Computed values

compound & space group & system & theory & result \\
\hline
NbOIBr$_{2}$ & C2 & - & PBEsol+DMFT & largest screened d-shell local moment in the paramagnetic phase 0.000 μ_B; largest instantaneous d-shell magnetic moment 1.531 μ_B \\
NiWSe4 & P2/c & - & PBEsol+DMFT & largest screened d-shell local moment in the paramagnetic phase 0.129 μ_B; largest instantaneous d-shell magnetic moment 0.960 μ_B; mass enhancement m*/m 1.125 \\
TiHf$_{2}$S$_{6}$ & P$\bar{3}$m1 & +2% biaxial strain in the (0001) plane & PBEsol+DMFT & largest screened d-shell local moment in the paramagnetic phase 0.019 μ_B; largest instantaneous d-shell magnetic moment 1.411 μ_B \\
InAu$_{2}$Ni & P4/mmm & on the lattice of PdAu2In & PBEsol+DMFT & largest screened d-shell local moment in the paramagnetic phase 0.177 μ_B; largest instantaneous d-shell magnetic moment 0.986 μ_B; mass enhancement m*/m 1.596 \\